Calculated properties

| Formula | Space group | System | Method | Remark | Result |
|---|---|---|---|---|---|
| alpha-BeO | - | substitutional boron impurity at the beryllium site complexed with a substitutional fluorine impurity at the oxygen site, charge +1, Cs symmetry, atom: the defect's B, with 3 O as neighbours | RPBE at r2SCAN's lattice | - | Einstein wavenumber ν̃_E in the stiffest direction with the remaining atoms held fixed 783 cm⁻¹ |
| AlTi₂N | P6₃/mmc, no. 194 | vacancy-mediated platinum diffusion, occupying the Al lattice site, associated with a missing Al atom | PBEsol on r2SCAN geometries | not checked against measurements | vacancy–solute binding energy, positive for attraction 0.02 eV |
| Ni2Al3 | P-3m1 | dissolved W, rich limits set by the pure elements or spontaneous vacancies, ignoring other compounds | RPBE on r2SCAN geometries | the same calculation in r2SCAN missed its lab check; this route is in doubt | equilibrium activation energy for diffusion by the Ni vacancy mechanism, relative to its most stable site (Ni-rich limit) 5.51 eV; equilibrium activation energy Q for diffusion via Ni vacancies in the Al-rich limit, measured from its lowest-energy site 1.92 eV |
| splitting of adsorbed Ta(CH₃)₃(NH₂)Cl₂ into adsorbed Ta(CH₃)₃(NH)Cl₂ and one hydrogen adatom on the nitrogen-terminated (10-11) plane of epsilon-phase TaN | - | - | RPBE//rev-vdW-DF2 | a bond is so stretched that an adsorbate may be little more than its pieces; a pose with a barely broken bond is lower | reaction barrier measured from the adsorbed reactant 2.12 eV |